MgHgO2 (R-3m) by r2SCAN+rVV10 → computed band gap Eg 2.3 eV
triclinic Tl2MgNiAl10F36 (#2) by r2SCAN meta-GGA → computed band gap Eg 3.7 eV